First-principles data

We ran r2SCAN+rVV10 on the reaction OH(surface) + 1/2 Br2(g) → Br(surface) + 1/2 O2(g) + 1/2 H2(g) on Br-substituted GaN(0001) (2.9 OH replaced per nm², top Ga initially 75% OH-capped and 25% H2O-capped) (periodic surface cell, 1.05 nm² in area) (remark: not checked against measurements; a rebuilt layer, which a real surface needn't reach; the polar slab has an unscreened field; the starting surface has a lower form) and found that its mean reaction energy (from zero up to this coverage) is 1.33 eV.
When a vacuum-separated ZrO2 (100) slab containing 6 cation layers and constructed from the monoclinic structure (space group P21/c) (biaxially strained by +1.5%, no adsorbates) is calculated with one-shot HSE06 on r2SCAN+rVV10 orbitals and geometries (remark: not checked against measurements; the k-mesh can miss a band edge), the electron affinity (from the bulk band edge, mean of both faces) is 3.30 eV.
When the initial uptake of Hf(NO3)4 after the inhibitor acetylacetone (enol) (100 Pa; a full layer wherever it stays) on clean W(110) compared with amorphous SiO2 with an OH density of 4.1 nm⁻² (partial pressure of the precursor: 10 Pa) is calculated with transition-state theory on r2SCAN+rVV10 (no better than guessing on published processes) (remark: this method missed its lab check on sticking probabilities; first steps on ideal surfaces, not a film's selectivity; one patch of a glass that a learned potential made; the slab has a lower form; this approach missed its lab check on selectivity; uptake on W(110) may be too high), the log10 of the uptake rate on W(110) over that on SiO2 (250 °C) is 2.6 and the log10 of the uptake rate on W(110) over that on SiO2 (350 °C) is 3.2.
We ran r2SCAN molecular dynamics on the recoil ejection of N from the surface of bare HfN(100) (kick along the outward normal to the N atom, which has 5 N-Hf bonds to the surface and is outermost, 0.82 nm² cell at 0 K) (remark: not checked against measurements) and found that its threshold recoil energy is 8.93 eV and its ratio of the threshold recoil energy to the frozen-atom removal energy is 1.05.
When a fully strained (unrelaxed in-plane) epitaxial V layer on Zn(0001) (2-monolayer film) is calculated with r2SCAN+rVV10, the work function is 5.28 eV, the shortest distance from the first layer to substrate Zn is 2.70 Å, the Bader charge per atom of the first layer is 0.23 e, the magnitude of the top layer's Hirshfeld spin moment per atom is 0.00 μB and the top layer's d-band centre relative to the Fermi level is 0.74 eV.
When Si_{Hf} in monoclinic hafnia (charge 0, C1 symmetry, local vibrational mode: the highest of 2, mainly a stretch of O-Si) is calculated with r²SCAN (remark: its lab check passed, but had no case like this), the harmonic wavenumber is 941 cm-1, the harmonic wavenumber (³⁰Si in place of ²⁸Si at the defect's Si) is 936 cm-1 and the harmonic wavenumber (¹⁸O in place of ¹⁶O at an O 1.64 Å from the defect's Si) is 902 cm-1.
We ran GGA-PBEsol on the band of the antisymmetric Si-O stretch of O bonded to two Si (the 2nd highest in wavenumber of 3 such; one mode per cell) on amorphous SiO2 with surface trimethylsilyloxy (2.1 nm⁻²) and OH (2.1 nm⁻²) species (computational cell 1.5 nm² in area) (remark: such values missed their lab check in r2SCAN+rVV10; one small patch, and a learned potential made the glass) and found that its harmonic wavenumber is 1052 cm-1.
We ran ωB97M-V//PBE0-D3(BJ) on the gas-phase reaction Zr(OMe)3(OtBu) → Zr(OMe)2(OtBu) + OMe (remark: not checked against measurements) and found that its bond dissociation enthalpy at 298 K is 465.5 kJ/mol, its Gibbs energy of reaction at 298 K and 1 bar is 411 kJ/mol, its Gibbs energy of reaction at 500 K and 1 bar is 371 kJ/mol and its Gibbs energy of reaction at 700 K and 1 bar is 330 kJ/mol.
When an N vacancy near the Si3N4/Al0.25Ga0.75N interface, polar faces of Al0.25Ga0.75N (1.2 Å into the amorphous Si3N4 from interface 1, the metal face, (0001), of Al0.25Ga0.75N against Si3N4, at a site bonded to 1 Ga + 2 Si, Fermi level at the VBM of Al0.25Ga0.75N, against N2 molecules) is calculated with HSE (remark: one site in one model; not checked against measurements), the formation energy (charge +3) is -0.90 eV, the formation energy (charge +2) is 0.45 eV, the formation energy (charge +1) is 1.17 eV, the formation energy (charge 0) is 4.10 eV and the formation energy (charge -1) is 7.25 eV.
We ran LAK on Lu2Mo2C3 (space group C2/m) (r2SCAN-relaxed structure, b < c < a) and found that its product ρλ of resistivity and mean free path (constant mean free path, from the conductivity's mean over directions) is 25.6 ×10⁻¹⁶ Ω m².
When Ag in place of one Al atom 2.4 Å below the Al(111) surface is calculated with BEEF-vdW on rescaled rev-vdW-DF2 geometries (remark: the same calculation in rev-vdW-DF2 missed its lab check on pure metals), the substitution energy (Ag taken from solid Ag, Al returned to solid Al) is 0.26 eV and the segregation energy (from the like site 4.7 Å deep, negative if this site is favored) is -0.03 eV.
We ran HSE06 on r2SCAN+rVV10 geometries on monoclinic (P21/c) Hf0.5Zr0.5O2 with Mg on 3.12% of the cation sites and compensating vacancies on 1.56% of the O sites (clamped to the polar phase's (111) plane at +3% biaxial strain, in its own lowest orientation, one quasi-random Zr16Hf15MgO63 cell) (remark: not checked against measurements) and found that its calculated band gap (counting any defect levels) is 5.33 eV.
When an O atom (bonded to 2 In and 1 Ga at 1.84 to 2.24 Å) in amorphous In-Ga-Zn-O (In:Ga:Zn = 1:4:1) (no defects, quench #1) is calculated with r2SCAN with semicore states (remark: such values missed their lab check; a learned potential made the glass), the quadrupole coupling C_Q of ¹⁷O is 5.40 MHz.
When the (H_{i}–v_{N}) defect complex in zinc-blende boron nitride (charge 0, atom: B with 1 H at 1.11 Å and 3 N at 1.54 Å, 1.1 Å from the defect) is calculated with HSE06 ΔSCF on r2SCAN geometries (remark: such values missed their lab check, which had only other elements), the core-level B 1s binding-energy shift (relative to the perfect crystal) is -2.58 eV.
When Ti adsorbed on free-standing single-layer SnO is calculated with dielectric-dependent range-separated hybrid r2SCAN (remark: the same atoms are lower as another defect; such values missed their lab check), the transition level above valence band (+2/+1) is 1.81 eV, the transition level below conduction band (+2/+1) is 3.81 eV, the transition level relative to the vacuum level (+2/+1) is -5.25 eV, the transition level above valence band (+1/0) is 3.03 eV, the transition level below conduction band (+1/0) is 2.59 eV and the transition level relative to the vacuum level (+1/0) is -4.02 eV.
When Ta3B2 (space group P4/mbm) ((111) single crystal, transport along [10-1], fully diffuse surface scattering (p = 0)) is calculated with r2SCAN + a Boltzmann size-effect model (remark: not checked against measurements; its bulk resistivity comes from a calculation that missed its lab check), the square-wire resistivity at 295 K (5 nm wide) is 44.0 μΩ cm, the square-wire resistivity at 295 K (10 nm wide) is 27.1 μΩ cm and the square-wire resistivity at 295 K (20 nm wide) is 18.4 μΩ cm.
We ran CCSD(T)//ωB97X-D3(BJ) on gaseous IrCl(NH2) (name: amidochloroiridium) (remark: not checked against measurements; a ground state's spin is unsure; spin-contaminated) and found that its vertical ionization energy is 8.95 eV, its adiabatic ionization energy is 8.81 eV, its vertical electron affinity is 1.88 eV and its adiabatic electron affinity is 2.21 eV.
We ran r²SCAN on interstitial H in amorphous Ga-Zn oxide (Ga:Zn = 5:1) (charge +1, as a hydroxyl whose O is bonded to Ga at 1.89 Å, Ga at 1.94 Å, with the next O 2.68 Å from H) (remark: a learned potential made the glass; this method's wavenumbers just missed their lab check) and found that its harmonic O-H stretch wavenumber is 3726 cm-1, its O-H bond length is 0.968 Å and its Bader charge of H is 0.63 e.
We ran rev-vdW-DF2 on H atom transfer from adsorbed HCO to the Al-terminated θ-CuAl2(001) surface, leaving CO* (remark: not checked against measurements) and found that its reaction energy (each species adsorbed separately) is 1.28 eV.
We ran r2SCAN + defect scattering theory on v_{Mo} in trimolybdenum silicide (space group Pm-3n) (remark: not checked against measurements) and found that its residual resistivity in the dilute limit is 21.7 μΩ cm per at.%.
When an O atom (bonded to 3 Ga; 3.46 Å from the defect) at an O vacancy (charge 0; the missing O was bonded to 3 Ga; nearest metals Ga at 1.3 Å, Ga at 1.8 Å, Ga at 1.9 Å, Ga at 3.2 Å and Ga at 3.4 Å) in Ga2O3 in the amorphous state is calculated with r²SCAN (remark: such values missed their lab check; a learned potential made the glass; includes a lasting rearrangement of the glass), the quadrupole coupling C_Q of ¹⁷O is 6.14 MHz and the field-gradient asymmetry η is 0.26.
When gaseous NbO(NH2) (name: amidooxoniobium) is calculated with ωB97X-D3(BJ), the Hirshfeld charge on the Nb atom is 0.60 e, the Hirshfeld charge on the O atom is -0.43 e, the Hirshfeld charge on the amido ligand is -0.17 e, the Hirshfeld spin population on the Nb atom is 1.95, the Hirshfeld spin population on the O atom is 0.01 and the Hirshfeld spin population on the amido ligand is 0.05.
We ran HSE06-D3(BJ)//r2SCAN+rVV10 on the reaction Al* + 3 F* + 3 Zn(C2H5)2(g) → Al vacancy + Al(C2H5)3(g) + 3 ZnF(C2H5)(g) at a top Al atom (originally bonded to 5 F) on α-AlF3(01-12) at its fivefold-coordinated site (periodic surface cell, 1.92 nm² in area) (remark: r2SCAN+rVV10 missed its lab check on which materials etch) and found that its overall reaction energy per atom removed is 7.45 eV.
We ran ωB97M-V//ωB97X-D3(BJ) on the gas-phase dissociative ionization e⁻ + Al(tBu)2 → Al(tBu) + tBu⁺ + 2 e⁻ (remark: not checked against measurements) and found that its thermochemical threshold energy at 0 K is 7.84 eV.